Relaxed structures from a DFT study of the ligand transfer F* + SiCl2(CH3)2 → Cl* + SiFCl(CH3)2, which hands Cl to a top Ca atom (originally bonded to 7 F) on CaF2(111)

They can include metastable forms and reference structures, such as a clean host or a free molecule. Learned potentials proposed many of the starting structures, and made any amorphous part.

A slab (C2Ca36Cl2F72H6Si), relaxed in r2SCAN+rVV10 with the first 24 atoms held:
119
Lattice="13.2681 0 0 6.634 11.4905 0 0 0 27.5" pbc="T T F"
F -0.001 0 6.001
F 6.634 0 6
F 3.317 1.915 6
F 9.951 1.915 6.001
F 6.633 3.83 6
F 13.267 3.83 6.002
F 3.317 5.744 6
F 9.951 5.745 6
F 6.634 7.66 6.001
F 13.268 7.66 6.001
F 9.951 9.575 6.001
F 16.585 9.576 6.001
Ca 2.211 -0.001 6.802
Ca 8.845 0 6.802
Ca 5.528 1.914 6.802
Ca 12.162 1.915 6.802
Ca 2.211 3.83 6.802
Ca 8.845 3.83 6.802
Ca 5.528 5.745 6.802
Ca 12.162 5.745 6.802
Ca 8.845 7.66 6.802
Ca 15.479 7.66 6.802
Ca 5.528 9.575 6.802
Ca 12.162 9.575 6.802
F 11.056 -0.001 7.592
F 1.106 1.914 7.59
F 7.74 1.915 7.591
F 4.424 3.83 7.59
F 11.056 3.83 7.591
F 7.741 5.745 7.591
F 14.373 5.745 7.591
F 4.422 7.66 7.591
F 11.056 7.661 7.595
F 7.741 9.575 7.595
F 14.373 9.575 7.591
F 11.054 11.488 7.594
F 5.526 1.91 9.133
F 12.161 1.915 9.135
F 8.846 3.83 9.135
F 15.478 3.83 9.133
F 5.529 5.748 9.135
F 12.161 5.747 9.136
F 8.846 7.661 9.138
F 15.479 7.66 9.134
F 5.532 9.575 9.136
F 12.162 9.574 9.137
F 8.845 11.489 9.137
F 15.478 11.489 9.135
Ca 7.738 1.913 9.921
Ca 14.37 1.915 9.919
Ca 4.423 3.831 9.917
Ca 11.056 3.83 9.922
Ca 7.74 5.745 9.922
Ca 14.372 5.746 9.923
Ca 4.424 7.662 9.922
Ca 11.055 7.665 9.934
Ca 7.747 9.576 9.934
Ca 14.374 9.573 9.922
Ca 11.053 11.482 9.93
Ca 17.691 11.489 9.923
F -0.001 0 10.715
F 3.317 1.915 10.704
F 9.948 1.913 10.713
F 6.631 3.823 10.704
F 13.266 3.833 10.71
F 3.317 5.745 10.71
F 9.953 5.745 10.715
F 6.637 7.665 10.717
F 13.268 7.659 10.716
F 9.951 9.574 10.733
F 16.589 9.576 10.711
F 13.266 11.488 10.713
F 14.368 1.922 12.246
F 4.422 3.834 12.249
F 7.728 5.726 12.242
F 14.385 9.573 12.25
F 4.419 -0.001 12.271
F 11.055 0.002 12.258
F 7.736 1.913 12.256
F 11.058 3.822 12.254
F 14.377 5.742 12.257
F 11.061 7.664 12.272
F 17.687 7.658 12.254
F 7.747 9.59 12.278
Ca 13.265 0.003 13.045
Ca 3.312 1.928 13.017
Ca 9.95 1.913 13.046
Ca 6.634 3.832 13.037
Ca 13.267 3.831 13.044
Ca 3.317 5.747 13.044
Ca 9.95 5.736 13.04
Ca 6.63 7.657 13.043
Ca 13.27 7.658 13.047
Ca 16.587 9.574 13.044
Ca 13.276 11.485 13.035
Ca 9.951 9.571 13.104
F 5.519 1.922 13.845
F 2.213 3.825 13.849
F 8.843 3.823 13.843
F 5.524 5.742 13.844
F 12.165 5.738 13.84
F 8.823 7.614 13.796
F 15.481 7.659 13.848
F 12.196 9.581 13.841
F 18.793 9.576 13.841
F 15.478 11.489 13.848
F 2.211 0.054 13.862
F 12.165 1.914 13.852
H 5.11 0.542 15.625
H 2.055 0.908 16.151
Cl 9.671 9.247 16.192
H 12.57 10.667 16.412
C 5.26 0.018 16.573
C 2.285 0.678 17.193
H 5.727 0.718 17.269
Si 10.28 10.926 17.253
H 1.383 0.292 17.669
H 2.58 1.595 17.707
Cl 10.558 10.303 19.194

A slab (C2Ca36Cl2F72H6Si), relaxed in r2SCAN+rVV10 with the first 24 atoms held:
119
Lattice="13.2681 0 0 6.634 11.4905 0 0 0 27.5" pbc="T T F"
F -0.001 0 6.001
F 6.634 0 6
F 3.317 1.915 6
F 9.951 1.915 6.001
F 6.633 3.83 6
F 13.267 3.83 6.002
F 3.317 5.744 6
F 9.951 5.745 6
F 6.634 7.66 6.001
F 13.268 7.66 6.001
F 9.951 9.575 6.001
F 16.585 9.576 6.001
Ca 2.211 -0.001 6.802
Ca 8.845 0 6.802
Ca 5.528 1.914 6.802
Ca 12.162 1.915 6.802
Ca 2.211 3.83 6.802
Ca 8.845 3.83 6.802
Ca 5.528 5.745 6.802
Ca 12.162 5.745 6.802
Ca 8.845 7.66 6.802
Ca 15.479 7.66 6.802
Ca 5.528 9.575 6.802
Ca 12.162 9.575 6.802
F 4.422 -0.001 7.594
F 11.056 -0.001 7.592
F 1.106 1.915 7.591
F 7.739 1.915 7.591
F 4.423 3.83 7.591
F 11.056 3.829 7.59
F 7.739 5.746 7.59
F 14.374 5.744 7.591
F 4.422 7.659 7.592
F 11.055 7.662 7.593
F 7.741 9.575 7.595
F 14.373 9.575 7.591
F 5.527 1.913 9.136
F 12.163 1.912 9.134
F 2.212 3.829 9.134
F 8.844 3.83 9.133
F 5.527 5.745 9.134
F 12.16 5.749 9.133
F 8.845 7.661 9.137
F 15.479 7.661 9.134
F 5.531 9.574 9.135
F 12.162 9.576 9.137
F 8.846 11.489 9.138
F 15.479 11.489 9.134
Ca 1.106 1.915 9.921
Ca 7.738 1.914 9.924
Ca 4.423 3.829 9.923
Ca 11.057 3.828 9.916
Ca 7.735 5.744 9.919
Ca 14.373 5.746 9.92
Ca 4.422 7.66 9.923
Ca 11.054 7.668 9.929
Ca 7.746 9.574 9.934
Ca 14.375 9.577 9.922
Ca 11.055 11.486 9.935
Ca 17.691 11.488 9.922
F 6.635 0 10.717
F 3.319 1.914 10.715
F 9.949 1.913 10.709
F 6.633 3.826 10.712
F 13.264 3.837 10.703
F 9.951 5.745 10.703
F 16.583 5.745 10.712
F 6.632 7.66 10.715
F 13.267 7.662 10.711
F 9.951 9.576 10.732
F 16.589 9.573 10.712
F 6.635 11.485 10.716
F 14.361 1.934 12.24
F 11.055 3.823 12.246
F 7.734 5.737 12.245
F 11.052 0.001 12.254
F 7.743 1.917 12.26
F 4.425 3.838 12.257
F 14.372 5.746 12.255
F 4.42 7.656 12.258
F 11.054 7.66 12.269
F 7.747 9.561 12.277
F 14.384 9.575 12.251
F 11.062 11.485 12.272
Ca 13.263 0.003 13.04
Ca 3.316 1.923 13.042
Ca 9.95 1.912 13.045
Ca 6.633 3.83 13.048
Ca 13.268 3.826 13.036
Ca 3.317 5.745 13.047
Ca 9.946 5.731 13.014
Ca 6.631 7.657 13.046
Ca 13.277 7.665 13.034
Ca 16.587 9.575 13.047
Ca 6.634 0.001 13.051
Ca 9.951 9.578 13.103
F 2.188 0.046 13.796
F 5.53 1.921 13.843
F 12.158 1.918 13.843
F 15.476 3.835 13.842
F 12.153 5.735 13.841
F 12.196 9.566 13.844
F 18.794 9.574 13.839
F 8.848 3.836 13.851
F 5.534 5.747 13.855
F 8.844 7.605 13.859
F 15.476 7.659 13.851
F 15.48 11.489 13.852
H 11.683 7.055 15.643
H 8.593 6.771 16.162
Cl 9.659 9.896 16.196
H 12.527 8.414 16.419
C 11.835 7.587 16.586
C 8.843 6.99 17.203
H 12.287 6.888 17.293
Si 10.231 8.204 17.257
H 9.126 6.062 17.705
H 7.957 7.391 17.695
Cl 10.519 8.823 19.199

A slab (C2Ca36Cl2F72H6Si), relaxed in r2SCAN+rVV10 with the first 24 atoms held:
119
Lattice="13.2681 0 0 6.634 11.4905 0 0 0 27.5" pbc="T T F"
F -0.001 0 6.001
F 6.634 0 6
F 3.317 1.915 6
F 9.951 1.915 6.001
F 6.633 3.83 6
F 13.267 3.83 6.002
F 3.317 5.744 6
F 9.951 5.745 6
F 6.634 7.66 6.001
F 13.268 7.66 6.001
F 9.951 9.575 6.001
F 16.585 9.576 6.001
Ca 2.211 -0.001 6.802
Ca 8.845 0 6.802
Ca 5.528 1.914 6.802
Ca 12.162 1.915 6.802
Ca 2.211 3.83 6.802
Ca 8.845 3.83 6.802
Ca 5.528 5.745 6.802
Ca 12.162 5.745 6.802
Ca 8.845 7.66 6.802
Ca 15.479 7.66 6.802
Ca 5.528 9.575 6.802
Ca 12.162 9.575 6.802
F 4.422 -0.001 7.595
F 11.056 -0.001 7.591
F 1.105 1.915 7.59
F 7.738 1.913 7.592
F 4.423 3.829 7.591
F 11.056 3.83 7.591
F 7.74 5.746 7.591
F 14.373 5.745 7.59
F 4.423 7.66 7.591
F 11.056 7.66 7.592
F 7.741 9.575 7.592
F 14.373 9.575 7.593
F 8.844 -0.001 9.137
F 5.528 1.912 9.138
F 12.16 1.914 9.133
F 8.842 3.826 9.133
F 15.478 3.831 9.133
F 5.529 5.746 9.134
F 12.161 5.746 9.135
F 8.846 7.661 9.137
F 15.479 7.661 9.134
F 5.533 9.575 9.134
F 12.162 9.575 9.137
F 8.846 11.489 9.136
Ca 7.736 1.91 9.928
Ca 14.37 1.915 9.917
Ca 4.423 3.831 9.919
Ca 11.054 3.829 9.921
Ca 7.74 5.744 9.921
Ca 14.373 5.746 9.92
Ca 4.425 7.662 9.922
Ca 11.054 7.662 9.929
Ca 7.745 9.576 9.928
Ca 14.375 9.577 9.927
Ca 11.058 11.486 9.935
Ca 17.691 11.489 9.922
F 0.002 -0.001 10.711
F 3.312 1.918 10.704
F 9.948 1.913 10.715
F 6.633 3.828 10.711
F 13.264 3.832 10.708
F 3.317 5.747 10.709
F 9.947 5.737 10.707
F 6.636 7.662 10.715
F 13.267 7.659 10.714
F 9.953 9.577 10.726
F 16.594 9.575 10.709
F 13.266 11.487 10.726
F 14.364 1.924 12.245
F 4.414 0.015 12.275
F 11.061 0.001 12.254
F 7.736 1.913 12.267
F 4.418 3.835 12.25
F 11.056 3.825 12.256
F 7.736 5.741 12.252
F 14.378 5.738 12.253
F 11.043 7.641 12.255
F 4.425 7.657 12.257
F 7.742 9.578 12.267
F 14.401 9.574 12.253
Ca 13.265 0.001 13.041
Ca 3.3 1.924 13.021
Ca 9.951 1.912 13.047
Ca 6.635 3.834 13.039
Ca 13.264 3.831 13.041
Ca 3.317 5.746 13.042
Ca 9.949 5.739 13.04
Ca 6.636 7.66 13.046
Ca 13.271 7.654 13.036
Ca 16.59 9.573 13.045
Ca 9.951 9.573 13.078
Ca 13.277 11.483 13.073
F 2.192 0.033 13.849
F 8.865 -0.001 13.85
F 5.517 1.938 13.849
F 8.843 3.828 13.848
F 12.165 5.738 13.846
F 8.834 7.642 13.848
F 15.483 7.652 13.848
F 5.53 9.575 13.85
F 12.181 9.554 13.751
F 12.164 1.916 13.854
F 2.209 3.828 13.855
F 5.527 5.743 13.851
H 4.339 1.61 15.661
H 2.768 1.089 16.337
Cl 10.23 9.529 16.257
Cl 13.198 11.105 16.353
C 3.828 1.23 16.549
Si 11.255 11.135 17.071
H 3.937 1.979 17.337
C 11.324 10.855 18.894
H 11.785 9.895 19.125
H 10.314 10.861 19.311
H 5.269 0.153 19.378

A slab (C2Ca36Cl2F72H6Si), relaxed in r2SCAN+rVV10 with the first 24 atoms held:
119
Lattice="13.2681 0 0 6.634 11.4905 0 0 0 27.5" pbc="T T F"
F -0.001 0 6.001
F 6.634 0 6
F 3.317 1.915 6
F 9.951 1.915 6.001
F 6.633 3.83 6
F 13.267 3.83 6.002
F 3.317 5.744 6
F 9.951 5.745 6
F 6.634 7.66 6.001
F 13.268 7.66 6.001
F 9.951 9.575 6.001
F 16.585 9.576 6.001
Ca 2.211 -0.001 6.802
Ca 8.845 0 6.802
Ca 5.528 1.914 6.802
Ca 12.162 1.915 6.802
Ca 2.211 3.83 6.802
Ca 8.845 3.83 6.802
Ca 5.528 5.745 6.802
Ca 12.162 5.745 6.802
Ca 8.845 7.66 6.802
Ca 15.479 7.66 6.802
Ca 5.528 9.575 6.802
Ca 12.162 9.575 6.802
F 4.422 -0.001 7.59
F 11.057 0 7.591
F 1.107 1.914 7.591
F 7.74 1.916 7.59
F 4.423 3.829 7.591
F 11.056 3.83 7.59
F 7.74 5.745 7.591
F 14.373 5.746 7.594
F 4.422 7.66 7.591
F 11.058 7.66 7.595
F 7.739 9.575 7.591
F 14.372 9.574 7.594
F 5.527 1.914 9.133
F 12.163 1.915 9.134
F 8.847 3.832 9.134
F 15.478 3.832 9.135
F 5.528 5.745 9.134
F 12.163 5.746 9.138
F 8.849 7.66 9.135
F 15.479 7.659 9.137
F 5.527 9.574 9.134
F 12.162 9.574 9.137
F 8.844 11.489 9.134
F 15.477 11.486 9.133
Ca 4.419 0 9.918
Ca 1.105 1.915 9.922
Ca 7.74 1.916 9.916
Ca 4.421 3.83 9.922
Ca 11.057 3.83 9.921
Ca 7.741 5.747 9.922
Ca 14.371 5.75 9.933
Ca 4.424 7.658 9.921
Ca 11.063 7.661 9.934
Ca 7.74 9.574 9.923
Ca 14.37 9.567 9.93
Ca 17.689 11.489 9.92
F 6.633 0 10.704
F 3.315 1.918 10.709
F 9.948 1.908 10.704
F 6.634 3.831 10.709
F 13.27 3.83 10.714
F 3.317 5.743 10.715
F 9.953 5.75 10.717
F 6.638 7.66 10.71
F 13.268 7.66 10.732
F 9.95 9.574 10.715
F 16.583 9.573 10.712
F 19.9 11.489 10.712
F 4.417 0.006 12.246
F 7.739 1.92 12.248
F 11.045 3.811 12.242
F 4.434 7.659 12.249
F 1.106 1.906 12.255
F 4.426 3.827 12.257
F 7.736 5.743 12.255
F 14.378 5.749 12.271
F 11.065 7.674 12.278
F 7.738 9.577 12.257
F 14.371 9.575 12.272
F 17.688 11.488 12.256
Ca 6.629 0.013 13.017
Ca 3.315 1.915 13.044
Ca 9.952 1.918 13.037
Ca 6.633 3.832 13.043
Ca 13.268 3.822 13.04
Ca 3.319 5.743 13.047
Ca 9.947 5.741 13.042
Ca 6.636 7.659 13.044
Ca 9.948 9.578 13.045
Ca 16.593 9.569 13.035
Ca 6.633 11.489 13.045
Ca 13.269 7.655 13.104
F 8.835 0.008 13.844
F 5.53 1.91 13.848
F 12.16 1.908 13.842
F 2.213 3.823 13.84
F 8.841 3.826 13.844
F 5.529 5.745 13.847
F 12.141 5.699 13.797
F 8.842 7.661 13.841
F 15.515 7.666 13.838
F 5.527 9.574 13.848
F 12.161 9.628 13.861
F 8.849 11.489 13.851
H 15.091 10.105 15.619
Cl 13.006 7.331 16.193
H 12.033 10.477 16.152
H 15.916 8.74 16.408
C 15.242 9.582 16.567
C 12.273 10.256 17.195
Si 13.628 9.007 17.251
H 15.711 10.283 17.262
H 11.374 9.88 17.684
H 12.579 11.177 17.695
Cl 13.91 8.383 19.192

A slab (C2Ca36Cl2F72H6Si), relaxed in r2SCAN+rVV10 with the first 24 atoms held:
119
Lattice="13.2681 0 0 6.634 11.4905 0 0 0 27.5" pbc="T T F"
F -0.001 0 6.001
F 6.634 0 6
F 3.317 1.915 6
F 9.951 1.915 6.001
F 6.633 3.83 6
F 13.267 3.83 6.002
F 3.317 5.744 6
F 9.951 5.745 6
F 6.634 7.66 6.001
F 13.268 7.66 6.001
F 9.951 9.575 6.001
F 16.585 9.576 6.001
Ca 2.211 -0.001 6.802
Ca 8.845 0 6.802
Ca 5.528 1.914 6.802
Ca 12.162 1.915 6.802
Ca 2.211 3.83 6.802
Ca 8.845 3.83 6.802
Ca 5.528 5.745 6.802
Ca 12.162 5.745 6.802
Ca 8.845 7.66 6.802
Ca 15.479 7.66 6.802
Ca 5.528 9.575 6.802
Ca 12.162 9.575 6.802
F 11.056 0 7.592
F 1.106 1.914 7.591
F 7.74 1.916 7.589
F 4.423 3.83 7.591
F 11.056 3.83 7.591
F 7.739 5.745 7.59
F 14.374 5.745 7.591
F 4.421 7.66 7.591
F 11.056 7.661 7.595
F 7.741 9.575 7.594
F 14.373 9.575 7.59
F 11.055 11.488 7.593
F 8.845 -0.001 9.133
F 5.525 1.91 9.133
F 12.163 1.916 9.134
F 2.21 3.828 9.134
F 8.846 3.833 9.135
F 5.528 5.746 9.134
F 12.161 5.747 9.136
F 8.845 7.661 9.137
F 15.479 7.659 9.134
F 5.531 9.575 9.135
F 12.161 9.574 9.137
F 8.845 11.489 9.137
Ca 11.058 -0.001 9.923
Ca 7.74 1.917 9.916
Ca 14.371 1.914 9.922
Ca 4.422 3.828 9.921
Ca 11.057 3.832 9.923
Ca 7.739 5.746 9.922
Ca 14.373 5.744 9.923
Ca 4.423 7.66 9.922
Ca 11.053 7.666 9.934
Ca 7.744 9.576 9.934
Ca 14.375 9.573 9.918
Ca 11.051 11.483 9.93
F 6.633 0 10.704
F 13.266 0 10.715
F 3.316 1.912 10.713
F 9.952 1.916 10.709
F 6.629 3.823 10.703
F 13.267 3.833 10.712
F 3.316 5.743 10.711
F 9.954 5.75 10.717
F 6.632 7.663 10.715
F 13.268 7.659 10.714
F 9.95 9.575 10.732
F 16.588 9.576 10.709
F 7.745 1.917 12.247
F 7.728 5.725 12.24
F 14.383 9.574 12.245
F 11.051 0.002 12.256
F 14.368 1.921 12.251
F 4.421 3.827 12.255
F 11.056 3.827 12.254
F 14.377 5.745 12.256
F 11.065 7.673 12.278
F 17.681 7.657 12.254
F 7.741 9.583 12.271
F 11.057 11.487 12.271
Ca 6.648 0.004 13.017
Ca 13.266 0 13.048
Ca 3.309 1.918 13.037
Ca 9.953 1.916 13.044
Ca 6.635 3.832 13.037
Ca 13.266 3.831 13.046
Ca 3.315 5.744 13.046
Ca 9.948 5.741 13.043
Ca 6.626 7.656 13.041
Ca 13.272 7.658 13.042
Ca 16.585 9.575 13.044
Ca 9.946 9.573 13.105
F 2.203 0.029 13.848
F 8.839 -0.001 13.85
F 5.539 1.912 13.841
F 12.161 1.916 13.846
F 2.21 3.828 13.848
F 8.844 3.825 13.844
F 5.523 5.74 13.842
F 12.165 5.742 13.841
F 8.813 7.617 13.792
F 18.788 9.574 13.838
F 15.475 7.663 13.852
F 12.21 9.603 13.857
H 4.604 0.736 15.613
H 13.126 9.756 16.09
Cl 9.867 9.095 16.196
C 4.174 0.621 16.612
H 3.107 0.842 16.564
C 12.828 9.802 17.139
H 4.654 1.351 17.267
Si 11.088 10.404 17.251
H 12.922 8.805 17.572
H 13.5 10.474 17.675
Cl 10.463 10.315 19.21

A slab (C2Ca36Cl2F72H6Si), relaxed in r2SCAN+rVV10 with the first 24 atoms held:
119
Lattice="13.2681 0 0 6.634 11.4905 0 0 0 27.5" pbc="T T F"
F -0.001 0 6.001
F 6.634 0 6
F 3.317 1.915 6
F 9.951 1.915 6.001
F 6.633 3.83 6
F 13.267 3.83 6.002
F 3.317 5.744 6
F 9.951 5.745 6
F 6.634 7.66 6.001
F 13.268 7.66 6.001
F 9.951 9.575 6.001
F 16.585 9.576 6.001
Ca 2.211 -0.001 6.802
Ca 8.845 0 6.802
Ca 5.528 1.914 6.802
Ca 12.162 1.915 6.802
Ca 2.211 3.83 6.802
Ca 8.845 3.83 6.802
Ca 5.528 5.745 6.802
Ca 12.162 5.745 6.802
Ca 8.845 7.66 6.802
Ca 15.479 7.66 6.802
Ca 5.528 9.575 6.802
Ca 12.162 9.575 6.802
F 11.056 -0.001 7.592
F 1.105 1.913 7.591
F 7.739 1.915 7.592
F 4.423 3.831 7.59
F 11.057 3.83 7.591
F 7.74 5.745 7.589
F 14.375 5.744 7.589
F 4.422 7.66 7.59
F 11.056 7.661 7.593
F 7.741 9.576 7.594
F 14.372 9.576 7.591
F 11.057 11.489 7.596
F 8.844 0.001 9.135
F 5.526 1.912 9.136
F 12.164 1.914 9.134
F 2.211 3.827 9.132
F 8.845 3.829 9.134
F 5.529 5.745 9.133
F 12.161 5.745 9.133
F 8.845 7.661 9.135
F 15.477 7.663 9.132
F 5.532 9.576 9.133
F 12.162 9.576 9.138
F 8.847 11.489 9.138
Ca 11.059 0 9.921
Ca 1.106 1.912 9.923
Ca 7.738 1.912 9.926
Ca 4.421 3.829 9.92
Ca 11.056 3.83 9.922
Ca 7.739 5.745 9.919
Ca 14.375 5.743 9.914
Ca 11.051 7.663 9.927
Ca 17.69 7.662 9.918
Ca 7.745 9.577 9.93
Ca 14.373 9.58 9.924
Ca 11.057 11.487 9.937
F 0 0 10.716
F 6.632 0.002 10.725
F 3.317 1.913 10.716
F 9.954 1.915 10.712
F 6.631 3.826 10.706
F 13.267 3.829 10.71
F 9.95 5.743 10.71
F 16.583 5.75 10.703
F 6.632 7.662 10.71
F 13.267 7.658 10.702
F 9.953 9.574 10.731
F 16.591 9.578 10.705
F 4.411 3.846 12.245
F 7.734 5.739 12.243
F 14.376 5.739 12.246
F 14.393 9.575 12.25
F 11.056 0.001 12.257
F 7.75 1.916 12.259
F 14.372 1.919 12.256
F 11.058 3.83 12.258
F 11.052 7.648 12.26
F 17.683 7.661 12.253
F 7.74 9.578 12.264
F 11.055 11.489 12.28
Ca 0.001 0 13.047
Ca 3.315 1.918 13.047
Ca 9.952 1.915 13.046
Ca 6.634 3.84 13.031
Ca 13.269 3.827 13.042
Ca 3.316 5.746 13.038
Ca 9.946 5.742 13.043
Ca 13.27 7.643 13.012
Ca 6.627 7.66 13.037
Ca 16.586 9.577 13.036
Ca 6.635 0.009 13.07
Ca 9.952 9.57 13.089
F 5.527 1.965 13.805
F 8.846 3.833 13.849
F 5.523 5.751 13.845
F 8.814 7.633 13.823
F 12.21 9.548 13.794
F 18.791 9.574 13.848
F 2.202 0.01 13.85
F 12.162 1.915 13.851
F 15.475 3.837 13.854
F 12.171 5.742 13.855
F 15.472 7.66 13.856
F 15.486 11.486 13.862
H 13.839 8.86 15.609
Cl 5.672 0.144 16.24
Cl 10.311 8.942 16.223
C 13.504 8.698 16.632
H 13.275 7.638 16.768
Si 12.038 9.747 17.033
H 14.332 8.958 17.296
C 11.737 9.934 18.848
H 10.849 10.538 19.035
H 11.589 8.954 19.308
H 12.591 10.416 19.327

A slab (Ca36ClF71), relaxed in r2SCAN+rVV10 with the first 24 atoms held:
108
Lattice="13.2681 0 0 6.634 11.4905 0 0 0 27.5" pbc="T T F"
F -0.001 0 6.001
F 6.634 0 6
F 3.317 1.915 6
F 9.951 1.915 6.001
F 6.633 3.83 6
F 13.267 3.83 6.002
F 3.317 5.744 6
F 9.951 5.745 6
F 6.634 7.66 6.001
F 13.268 7.66 6.001
F 9.951 9.575 6.001
F 16.585 9.576 6.001
Ca 2.211 -0.001 6.802
Ca 8.845 0 6.802
Ca 5.528 1.914 6.802
Ca 12.162 1.915 6.802
Ca 2.211 3.83 6.802
Ca 8.845 3.83 6.802
Ca 5.528 5.745 6.802
Ca 12.162 5.745 6.802
Ca 8.845 7.66 6.802
Ca 15.479 7.66 6.802
Ca 5.528 9.575 6.802
Ca 12.162 9.575 6.802
F 4.424 0.004 7.591
F 1.107 1.914 7.589
F 7.741 1.916 7.589
F 4.423 3.831 7.589
F 11.058 3.826 7.591
F 7.743 5.75 7.599
F 14.372 5.744 7.589
F 11.051 7.66 7.598
F 17.685 7.66 7.591
F 7.742 9.57 7.598
F 14.372 9.576 7.589
F 17.691 11.488 7.589
F 8.845 0 9.131
F 5.536 1.929 9.135
F 12.17 1.901 9.135
F 2.211 3.83 9.131
F 8.845 3.833 9.133
F 5.531 5.746 9.134
F 12.159 5.747 9.133
F 15.463 7.66 9.136
F 5.532 9.573 9.134
F 12.159 9.573 9.133
F 8.845 11.486 9.133
F 8.845 7.66 9.153
Ca 4.428 0.01 9.915
Ca 1.11 1.909 9.921
Ca 7.744 1.921 9.921
Ca 4.425 3.837 9.921
Ca 11.062 3.82 9.915
Ca 14.366 5.743 9.921
Ca 7.744 5.754 9.94
Ca 11.047 7.66 9.94
Ca 17.679 7.66 9.916
Ca 7.745 9.566 9.94
Ca 14.365 9.576 9.921
Ca 17.693 11.483 9.921
F 6.636 0.004 10.701
F 3.319 1.919 10.701
F 9.953 1.91 10.702
F 13.271 3.824 10.701
F 6.648 3.854 10.731
F 9.964 5.722 10.72
F 16.579 5.744 10.702
F 6.607 7.66 10.72
F 13.241 7.66 10.731
F 9.965 9.598 10.721
F 16.579 9.575 10.701
F 6.647 11.467 10.731
F 4.444 0.038 12.249
F 1.111 1.913 12.244
F 7.744 1.917 12.243
F 4.421 3.834 12.243
F 11.079 3.791 12.249
F 14.368 5.74 12.243
F 17.646 7.66 12.249
F 14.37 9.579 12.244
F 17.689 11.485 12.243
F 7.777 5.81 12.294
F 10.983 7.659 12.293
F 7.777 9.51 12.292
Ca 6.649 0.02 13.039
Ca 3.327 1.938 13.038
Ca 9.96 1.89 13.039
Ca 13.283 3.81 13.038
Ca 16.559 5.741 13.039
Ca 16.559 9.578 13.038
Ca 6.642 3.845 13.055
Ca 9.999 5.661 13.059
Ca 6.537 7.66 13.059
Ca 13.249 7.66 13.055
Ca 9.999 9.659 13.06
Ca 6.642 11.475 13.054
F 2.222 0.035 13.818
F 8.845 0.001 13.838
F 5.542 1.937 13.84
F 12.175 1.892 13.84
F 2.211 3.831 13.839
F 8.856 3.793 13.818
F 5.491 5.735 13.817
F 12.189 5.717 13.818
F 15.453 7.659 13.839
F 12.188 9.603 13.817
F 18.76 9.585 13.817
Cl 8.846 7.66 14.668

A slab (C2Ca36Cl2F72H6Si), relaxed in r2SCAN+rVV10 with the first 24 atoms held:
119
Lattice="13.2681 0 0 6.634 11.4905 0 0 0 27.5" pbc="T T F"
F -0.001 0 6.001
F 6.634 0 6
F 3.317 1.915 6
F 9.951 1.915 6.001
F 6.633 3.83 6
F 13.267 3.83 6.002
F 3.317 5.744 6
F 9.951 5.745 6
F 6.634 7.66 6.001
F 13.268 7.66 6.001
F 9.951 9.575 6.001
F 16.585 9.576 6.001
Ca 2.211 -0.001 6.802
Ca 8.845 0 6.802
Ca 5.528 1.914 6.802
Ca 12.162 1.915 6.802
Ca 2.211 3.83 6.802
Ca 8.845 3.83 6.802
Ca 5.528 5.745 6.802
Ca 12.162 5.745 6.802
Ca 8.845 7.66 6.802
Ca 15.479 7.66 6.802
Ca 5.528 9.575 6.802
Ca 12.162 9.575 6.802
F 1.106 1.913 7.588
F 7.741 1.92 7.588
F 4.424 3.829 7.588
F 11.057 3.832 7.587
F 7.741 5.747 7.589
F 14.376 5.74 7.589
F 11.059 7.665 7.598
F 17.688 7.661 7.592
F 7.735 9.575 7.59
F 14.369 9.575 7.601
F 11.059 11.485 7.598
F 17.687 11.488 7.592
F 5.527 1.911 9.132
F 12.16 1.91 9.128
F 2.22 3.816 9.134
F 8.853 3.844 9.134
F 5.527 5.748 9.13
F 12.164 5.75 9.132
F 8.849 7.663 9.132
F 15.476 7.661 9.135
F 18.781 9.573 9.138
F 8.847 11.487 9.133
F 15.474 11.488 9.135
F 12.166 9.575 9.154
Ca 1.105 1.905 9.918
Ca 7.742 1.927 9.907
Ca 4.427 3.826 9.918
Ca 11.063 3.837 9.913
Ca 14.38 5.734 9.912
Ca 7.741 5.755 9.919
Ca 11.064 7.671 9.938
Ca 17.68 7.665 9.932
Ca 7.73 9.574 9.913
Ca 14.371 9.575 9.949
Ca 11.061 11.481 9.937
Ca 17.678 11.481 9.929
F 6.645 0.024 10.719
F 3.328 1.888 10.73
F 9.954 1.92 10.693
F 6.634 3.842 10.695
F 13.267 3.815 10.692
F 3.322 5.74 10.703
F 9.966 5.771 10.728
F 13.283 7.641 10.723
F 6.63 7.66 10.704
F 9.931 9.576 10.719
F 16.557 9.573 10.748
F 19.892 11.489 10.702
F 1.102 1.906 12.245
F 7.754 1.966 12.231
F 4.429 3.817 12.242
F 11.063 3.838 12.236
F 7.745 5.749 12.244
F 14.381 5.682 12.231
F 7.71 9.575 12.24
F 11.045 0 12.262
F 4.426 7.661 12.26
F 11.093 7.726 12.295
F 14.303 9.589 12.314
F 11.093 11.428 12.296
Ca 13.244 -0.001 13.031
Ca 6.682 0.092 13.049
Ca 9.963 1.95 13.009
Ca 13.278 3.805 13.033
Ca 6.642 3.856 13.034
Ca 3.331 5.715 13.034
Ca 6.612 7.658 13.04
Ca 3.325 1.897 13.053
Ca 9.96 5.763 13.052
Ca 13.315 7.567 13.053
Ca 9.856 9.576 13.06
Ca 16.565 9.56 13.124
F 2.174 0.007 13.826
F 8.858 0.099 13.838
F 12.152 1.918 13.847
F 5.545 1.952 13.828
F 2.222 3.8 13.84
F 8.86 3.849 13.844
F 5.532 5.738 13.834
F 12.17 5.704 13.822
F 15.477 7.575 13.764
F 8.813 7.653 13.824
F 5.552 9.583 13.845
Cl 12.173 9.583 14.679
F 16.381 9.537 15.544
H 11.314 0.693 15.773
H 8.154 0.653 16.226
H 18.873 10.859 16.498
C 11.378 0.026 16.636
Si 16.486 10.505 16.836
H 14.055 10.721 16.978
C 14.899 11.412 17.027
H 11.555 0.638 17.522
H 8.23 0.44 17.987
Cl 16.738 9.216 18.415
